We ran RPBE on r2SCAN geometries on Ge on Nb's site in amorphous Ni60Nb40 (mean over sites) (remark: not checked against measurements; a learned potential made the glass; only 1 site gave a value; sites were chosen for an easy hop of the host's atom) and found that its barrier to hop into a neighbouring Nb vacancy is 0.25 eV.